formula & symmetry & method & result \\
\hline
rhombohedral SnCd$_{2}$Ag$_{4}$In & R-3m & PBE & D(E) averaged from about 0.2 eV below to about 0.2 eV above E$_{F}$ 0.297 states/eV per atom \\
rhombohedral CuW & R-3m & LDA & D(E) averaged from about 0.2 eV below to about 0.2 eV above E$_{F}$ 0.593 states/eV per atom; average v$_{F}$ 5.866 10⁵ m/s \\